Calculated properties

r²SCAN gives Nb3IrPd2 [P4/mmm] a density of states within about 0.2 eV of the Fermi level of 0.738 states/eV per atom.

optB88-vdW predicts that ScAu2Zn [#225] has a density of states within about 0.2 eV of the Fermi level of 0.524 states/eV per atom and a mean Fermi velocity of 7.006 10⁵ m/s.